First-principles data

PdNi(100) in Pmmn, 5.4 Å thick film; GGA-PBE; work function Φ: 4.66 eV
cesium lead bromide (CsPbBr$_3$) in I4/mcm, (100) face, 11.9 Å thick film; PET-MAD-S 1.6 (machine-learned potential); surface energy σ: 0.13 J/m^2
Li3Ag3Sn2 in Pmm2, neutral Sn vacancy (site 1 of 2), under -1% of biaxial strain in the (001) plane (on the ordered crystal's own axes), 32-atom cell; r2SCAN meta-GGA; average DOS within approximately ±0.4 eV of the Fermi level: 0.278 states/eV per atom
rock-salt potassium fluoride(110), 3.8 Å thick film; HSE06@PBE; E$_{vac}$ − E$_{VBM}$: 7.61 eV [expt.: KF (Fm-3m): ionisation energy = 10.44 eV (photoelectric threshold)]
MnP-type platinum monogermanide(100), 8.6 Å thick film; GGA-PBE; work function Φ: 4.87 eV
CrOCl, sheet; PBE+U; maximum local spin moment: 2.991 μ_B
ordered In$_{1.5}$Al$_{0.5}$O$_3$ in R3; MACE-MPA-0 (machine-learned potential); cell volume per atom: 11.9 Å^3/atom
Rb2NaAgTi2O6 in C2; r2SCAN meta-GGA; m$_e$*: 1.10 m_0
ordered TlGaSe$_{0.5}$Te$_{1.5}$ in Pma2; r2SCAN meta-GGA; m$_e$*: 0.15 m_0
W3MoS7Se in P3m1, Br substituting for Se, 1 in 4; PBE+D3(BJ); lattice parameter along the a axis: 3.162 Å; cell length c: 24.49 Å; average nearest-neighbor distance at the 3-coordinate dopant site: 2.636 Å; relative variation of the volume per atom: 0.076 %
SnSeS(110) in Imma, 8.0 Å thick film; GGA-PBEsol; EA: 5.14 eV
ordered Mg$_2$Si$_{0.5}$Ge$_{0.5}$ in P4/mmm, neutral antisite Mg on the Si sublattice (MgSi), 24-site supercell, all Δμ = 0 relative to the elemental phases; LAK (remark: doubtful: it includes the strain energy of another functional's geometry); formation energy: 2.63 eV